Simulation summary

amorphous Al2O3 with 7.2 OH per nm², carrying the product of Mo(cht)(CO)3 → Mo(cht)(CO)2* + CO, reaction Mo(cht)(CO)2* + H2 → Mo(cht)(CO)(H2)* + CO, 1.11 nm² cell, gas at 10 Pa
functional: transition-state theory on rev-vdW-DF2//r²SCAN+rVV10
remark: not checked against measurements; one patch of a glass that a learned potential made; the ligand could probably leave far faster unaided; the slab has a lower form
lg(r_net / s⁻¹) per site, competing pathways excluded, T = 150 °C: -16.5
lg(r_net / s⁻¹) per site, competing pathways excluded, T = 250 °C: -12.3
lg(r_net / s⁻¹) per site, competing pathways excluded, T = 350 °C: -9.5
lg(r_net / s⁻¹) per site, competing pathways excluded, T = 450 °C: -7.4